DFT results

PtGeSe in Pca2₁, No. 29, element: Ge by r²SCAN+rVV10, harmonic -> root-mean-square displacement of Ge along one axis at 298 K by r2SCAN with dispersion forces 0.065 Å